Calculated properties

Bi1 Se3 Y1 in P21/m, point defect Mg(Y) by DD-RSH-CAM => transition level above valence band (0/-1) 0.01 eV, transition level below conduction band (0/-1) 2.04 eV